DFT results

According to r2SCAN, the (110) face of tetragonal Nb$_{4}$CrN$_{5}$ (space group I4/mmm, #139) (8.6 Å thick) (remark: not the ground state) has a calculated energy gap of 0.00 eV.